Computed values

According to DFT-PBEsol, a single Ru adatom at a B step (with a triangular microfacet) of Ru(0001), with Mg in every third edge site (remark: the adatom is metastable, as it's lower once it enters or rearranges the surface; functionals disagree on its spin; the added element's arrangement is assumed) has an energy at the step's foot relative to the terrace of -0.683 eV. According to r2SCAN+rVV10, one adsorbed Rh atom at an A-type step (square microfacet) of Rh(111) with an alternating Rh–Al step edge (remark: the slab's magnetism may be an artefact; the added element's arrangement is assumed) has an energy at the step's foot relative to the terrace of -1.347 eV. At the DFT-PBEsol level, a single Ir adatom at an A step (with a square microfacet), with Bi in every second site of its edge, of Ir(111) (remark: the adatom is metastable, as it's lower once it enters or rearranges the surface; the added element's arrangement is assumed) shows an energy at the step's foot relative to the terrace of -1.278 eV. At the RPBE level, one adsorbed Cu atom at an A-type step (square microfacet) of Cu(111) with an alternating Cu–Ge step edge (remark: the added element's arrangement is assumed) shows an energy at the step's foot relative to the terrace of -0.506 eV.